{"formula": "slab model of the orthorhombic Pca21 HfO2 (111) surface (free-standing, 2 cation layers)", "case": "P along [001], double-sided H2O adsorption (4 per face) with 1 H⁺ removed at P+ and re-adsorbed at P−, all per 45 Å² cell", "xc": "LDA on r2SCAN+rVV10 geometries", "remark": "not checked against measurements", "surface energy per unit area (mean of both faces, relative to the crystal and free H2O at 0 K) [J/m²]": -0.72, "excess energy over the bulk monoclinic (P21/c) polymorph and free H2O molecules at 0 K [meV per cation]": -456.4, "bulk energy of the parent phase with respect to monoclinic P21/c bulk [meV per cation]": 48.6, "H2O uptake energy per cell with respect to the clean slab (negative values favor uptake) [eV]": -12.594}
{"formula": "isolated slab with 8 metal-atom layers built from bulk P42/nmc ZrO2 in the (112) orientation", "case": "planes indexed using lattice constants 3.6, 3.6, 5.2 Å, after adsorption of 4 H2O on each face of the 37 Å² cell", "xc": "LDA on r2SCAN+rVV10 geometries", "remark": "the same calculation in r2SCAN+rVV10 missed its lab check; it may have no barrier to the lower form; only metastable", "surface energy per unit area (mean of both faces, relative to the crystal and free H2O at 0 K) [J/m²]": -1.09, "adsorption energy per H2O relative to the bare film (negative if favorable) [eV]": -1.664}
{"formula": "free-standing Hf0.5Zr0.5O2 slab (parent phase: monoclinic P21/c, orientation: (110), cation layers: 16)", "case": "alternately stacked hafnium and zirconium planes, uncoated", "xc": "r2SCAN on r2SCAN+rVV10 geometries", "remark": "not checked against measurements", "surface energy per unit area (mean of both faces) [J/m²]": 1.58, "energy with respect to the bulk monoclinic (P21/c) phase [meV per cation]": 235.3, "bulk energy of the parent phase with respect to monoclinic P21/c bulk [meV per cation]": 0.3, "absolute value of the vacuum-level discontinuity across the film [eV]": 0.17}